Calculated properties

[r2SCAN+rVV10] Ir(111), with a quarter layer of O in fcc hollows (2×2), band of the bend of CH bonded to two C and Ir (mixed with the C-C stretch of CH bonded to two C and Ir; the highest in wavenumber of 6 such; one mode per cell) at the reacting site after the step RuCp2 → Ru(C5H5)* + C5H5*, 1.0 nm² cell (remark: such values missed their lab check in r2SCAN+rVV10; the product may have lower forms): harmonic wavenumber = 1371 cm-1